crystal; symmetry; functional; result
cubic palladium diselenide; Pa-3; HSE06 hybrid DFT; density of states within about 0.4 eV of the Fermi energy 0.466 states/eV per atom
TaNb2MoCo8; P3m1; PBEsol+SOC; "density of states within about 0.4 eV of the Fermi energy 1.504 states/eV per atom; maximum local spin moment 0.402 μ_B; maximum on-site orbital magnetic moment (absolute value) 0.029 μ_B"